Calculated properties

Q: What does the study of a defect (r²SCAN, against HSE06's band edges) give for Br in an interstitial position (Br(i)) in CuGaOS [No. 14]?
A: The mid-gap defect formation energy in the most favourable chemical-potential limit is 1.93 eV and the interstitial formation energy at mid-gap (elemental reference) is 0.85 eV.

Q: What does the study of a defect (r²SCAN+rVV10, against HSE06's band edges) give for a Cr substitutional on Ge (CrGe) in PdGeS3 [No. 12]?
A: The mid-gap defect formation energy in the most favourable chemical-potential limit is 1.40 eV.